1. water-solvated [In(C$_{6}$H$_{5}$O$_{7}$)(H$_{2}$O)$_{4}$] complex, capped octahedral, singlet, ligand bound by 1 alcohol O and 2 carboxyl O, protonated at carboxyl O; ligand, in any protonation state: citrate: B3LYP-D4/C-PCM with 12 explicit outer waters mean bond length from In to the ligand's alcohol O 2.182 Å, average In–O(carboxyl) bond length 2.235 Å, ⟨r(In–OH2)⟩ 2.276 Å, number of hydrogen bonds donated to outer-sphere water molecules 8, number of hydrogen bonds accepted from outer-sphere water molecules 7